Calculated properties

Calculations on RaHfN₂ (space group No. 64) with G0W0@r2SCAN yield a quasi-particle gap from single-shot GW of 1.90 eV.

Calculations on LiMgGaO3 (space group Cmc21) with G0W0@r2SCAN yield a quasi-particle gap from single-shot GW of 5.75 eV.

Calculations on NaPrTe₂ (space group No. 227) with G0W0@r2SCAN (remark: 4f levels left out) yield a quasi-particle gap from single-shot GW of 2.26 eV.

With G0W0@r2SCAN, we obtain for Mg₃WN₄ (space group No. 121) a quasi-particle gap from single-shot GW of 4.66 eV.

Calculations on LiAlGe₂Se₄ (space group No. 14) (against: water) with G0W0@r2SCAN yield a quasi-particle gap from single-shot GW of 2.66 eV.

With G0W0@r2SCAN, we obtain for NaLi₂Ba₃Lu₂YO₉ (space group No. 20) a quasi-particle gap from single-shot GW of 5.08 eV.

Calculations on Rb₄NaY₂TaO₈ (space group No. 64) with G0W0@r2SCAN yield a quasi-particle gap from single-shot GW of 5.42 eV.

Calculations on RbAl₇O₂N₆ (space group No. 119) with G0W0@r2SCAN yield a quasi-particle gap from single-shot GW of 5.73 eV.